Simulation summary

compound	symmetry	system	theory	remark	optical absorption edge taken at α = 1 μm⁻¹ [eV]
LaCdSbO	P4/nmm	-	r2SCAN with independent particles and r2SCAN's gap, where absorption reaches 1 per μm	by direct transitions alone, 0.76 eV above the indirect gap	1.84
Si2P4O3F2	C2	-	r2SCAN+rVV10 with independent particles and HSE06's gap, where absorption reaches 1 per μm	-	1.67
Mg2Ga2Se5	P-3m1	-	r2SCAN+rVV10 with independent particles and r2SCAN+rVV10's gap, where absorption reaches 1 per μm	-	1.76
Na2TeI2Cl4	Pnnm	-	r2SCAN+rVV10 with independent particles and HSE06's gap, where absorption reaches 1 per μm	-	2.09
InGa3SeS3	R3m	-	r2SCAN+rVV10 with independent particles and HSE06's gap, where absorption reaches 1 per μm	-	2.15
AlHS2	Cc	gap: HSE06, wavelength: 589, thickness: 500	r2SCAN with independent particles and HSE06's gap, where absorption reaches 1 per μm	-	4.71
HfZrO2Se2	P4mm	-	r2SCAN with independent particles and HSE06's gap, where absorption reaches 1 per μm	0.37 eV above the gap	2.59
wurtzite cuprous hydride	-	-	an independent-particle absorption spectrum (r2SCAN, shifted to HSE06's gap)	by direct transitions alone, 0.93 eV above the indirect gap	2.43
UO2Br2	Cmmm	-	r2SCAN+rVV10 with independent particles and HSE06's gap, where absorption reaches 1 per μm	by direct transitions alone, 0.23 eV above the indirect gap	3.21
BaSn4Ta4O15	Cm	gap: G0W0, wavelength: 285, thickness: 500	r2SCAN with independent particles and G0W0's gap, where absorption reaches 1 per μm	by direct transitions alone, 0.17 eV above the indirect gap	3.98
Cs2Ag3I7	Pm	-	r2SCAN+rVV10 with independent particles and HSE06's gap, where absorption reaches 1 per μm	0.41 eV above the gap	2.13
Na2AuSb	Cmcm	-	r2SCAN+rVV10 with independent particles and r2SCAN+rVV10's gap, where absorption reaches 1 per μm	by direct transitions alone, 0.38 eV above the indirect gap	0.87